Task: estimate the PBEsol result for tetragonal Zr₄C₃N (P4/mmm).
Answer: room-temperature resistivity 18.7 μΩ cm

Q: What does r2SCAN give for hexagonal ordered LaTe₀.₅S₀.₅ (P6₃/mmc) (remark: doubtful)?
A: The room-temperature resistivity is 47.3 μΩ cm.

Task: estimate the PBEsol result for Ta2Nb2CN (Pm) (on the lattice of Ta2V2CN).
Answer: room-temperature resistivity 11.8 μΩ cm

Q: What does r2SCAN give for hexagonal HfTiCAs (P6₃mc)?
A: The room-temperature resistivity is 45.5 μΩ cm.

Q: What does r2SCAN give for trigonal Hf₂C (P3̄m1)?
A: The room-temperature resistivity is 25.9 μΩ cm.

Task: estimate the r2SCAN result for trigonal ordered W₁.₅Mo₀.₅AlC (P3m1) (in the Nb₃MoAl₂C₂ lattice).
Answer: room-temperature resistivity 50.0 μΩ cm

Q: What does r2SCAN give for rhombohedral NiLa₂Si (R3m)?
A: The room-temperature resistivity is 124.6 μΩ cm.

Q: What does r2SCAN give for trigonal AlGa₂N₂P (P3m1) (under biaxial strain of -1% in the (112̄0) plane) (remark: doubtful)?
A: The room-temperature resistivity is 39.6 μΩ cm.

Task: estimate the r2SCAN result for tetragonal InCuNi₂ (P4/mmm).
Answer: room-temperature resistivity 7.7 μΩ cm

Task: estimate the r2SCAN result for tetragonal Ni₂PtSi₂ (P4/mbm).
Answer: room-temperature resistivity 26.0 μΩ cm

Task: estimate the PBEsol result for trigonal Sc₂YS₃ (P3̄m1).
Answer: room-temperature resistivity 25.3 μΩ cm

Q: What does r2SCAN give for tetragonal InPdSb (P4/nmm)?
A: The room-temperature resistivity is 21.6 μΩ cm.